Calculated properties

At the transition-state theory on HSE06-D3(BJ)//r2SCAN+rVV10 level, the etch step (*O)2Si(OH)2 + HCl(g) → (*O)SiCl(OH)2 + *OH (HCl breaking the Si-O back bond) on hydroxylated (0001) surface of α-quartz SiO$_{2}$ with 9.7 geminal silanol groups nm⁻² (lateral cell area of 1.44 nm²) (remark: r2SCAN+rVV10 missed its lab check on barriers) shows a log10 r (r in s⁻¹ per free site) from the gas phase at 1 Torr, 25 °C of -25.2, a log10 r (r in s⁻¹ per free site) from the gas phase at 1 Torr, 250 °C of -13.5, a log10 r (r in s⁻¹ per free site) from the gas phase at 1 Torr, 600 °C of -7.1, a log10(k/s⁻¹) from the adsorbed state at 25 °C of -19.5 and a log10(k/s⁻¹) from the adsorbed state at 250 °C of -6.3.
According to transition-state theory on RPBE//r2SCAN+rVV10, the etch step (*Si)2(*SiBr)SiBr + HBr(g) → (*Si)(*SiBr)SiBr2 + *SiH (HBr breaking the Si-Si back bond) on Si(100)-(2×1) surface with every surface dimer terminated by one Br per atom (lateral cell area of 1.18 nm²) (remark: r2SCAN+rVV10 missed its lab check on barriers; a higher saddle may lie on the way; other bonds change too) has a log10 r (r in s⁻¹ per free site) from the gas phase at 1 Torr, 25 °C of -46.0, a log10 r (r in s⁻¹ per free site) from the gas phase at 1 Torr, 250 °C of -25.1 and a log10 r (r in s⁻¹ per free site) from the gas phase at 1 Torr, 600 °C of -13.9.